DFT results

crystal & space group & theory & theoretical E$_{gap}$ [eV] \\
\hline
Mn$_2$V & I4/mmm & revTPSS & 0.00 \\
Au$_2$In$_2$Sn & P$\bar{3}$m1 & HSE06 hybrid DFT & 0.00 \\